## W₂SeTe₃ (space group P2₁/m, monoclinic)
LDA results
remark: doubtful
CBM effective mass: 0.52 m_e

## Ag3AuIn4O8 (space group R-3m)
OFR2 results
CBM effective mass: 0.65 m_e

## Rb₂PdCl₃I (space group Amm2, orthorhombic)
r²SCAN results
CBM effective mass: 0.90 m_e

## NaSrPb₃B₃N₆ (space group R3̄m, rhombohedral)
mTASK results
CBM effective mass: 0.35 m_e

## RbAlS2 (space group C2/c)
TPSS results
CBM effective mass: 0.35 m_e

## WSTe (space group R3m, rhombohedral), freestanding sheet, 1 layer
PBEsol+D3(BJ)+SOC results
CBM effective mass: 0.67 m_e

## FrLuS₂ (space group P6₃/mmc, hexagonal)
r2SCAN+SOC results
CBM effective mass: 0.45 m_e

## ScAl₄N₅ (space group Immm, orthorhombic)
r²SCAN results
CBM effective mass: 0.53 m_e

## Hf2PdS6 (space group P-1)
r²SCAN results
remark: doubtful
CBM effective mass: 0.75 m_e

## Cs₆KNaS₄ (space group I4̄2m, tetragonal)
GGA-PBEsol results
CBM effective mass: 0.35 m_e

## Cd4AsSe2I (space group I-42m)
GGA-PBEsol results
CBM effective mass: 0.04 m_e

## Sn₂BO₃Cl (space group P321, trigonal)
HSE results
remark: doubtful
CBM effective mass: 1.03 m_e

## lanthanum disilicate (La₂Si₂O₇) (space group C2/m, monoclinic)
mBJ results
remark: doubtful
CBM effective mass: 8.49 m_e

## CdBr2 (space group R-3m), sheet, 3 layers
rVV10 results
CBM effective mass: 0.27 m_e

## ZrSn2S2Se4 (space group Cm), sheet, 1 layer
rVV10 results
remark: doubtful: the gap is so narrow that the bands may be inverted
CBM effective mass: 0.53 m_e

## CdHg2SeTe2 (space group Imm2)
HISS+SOC results
remark: doubtful: the gap is so narrow that the bands may be inverted
CBM effective mass: 0.03 m_e

## calcium molybdate (CaMoO₄) (space group P4/nbm, tetragonal)
LDA results
CBM effective mass: 1.43 m_e

## Ra2AsI (space group R-3m)
GGA-PBEsol results
CBM effective mass: 0.44 m_e

## BiInTe₃ (space group P2₁/m, monoclinic), freestanding sheet, 1 layer
rVV10 results
CBM effective mass: 0.23 m_e

## HfZr₃S₈ (space group P2/m, monoclinic)
LDA results
remark: doubtful
CBM effective mass: 0.60 m_e

## Sr3PbO5 (space group P-43m)
MS1 results
CBM effective mass: 0.39 m_e

## Na2CdSiSe4 (space group I-42m)
vdW-DF3-opt2 results
CBM effective mass: 0.19 m_e

## YScTaNbO₈ (space group P2, monoclinic)
GGA-PBEsol results
CBM effective mass: 2.14 m_e

## Sb₂STe₂ (space group R3̄m, rhombohedral)
r2SCAN+rVV10 results
remark: doubtful: the gap is so narrow that the bands may be inverted
CBM effective mass: 0.08 m_e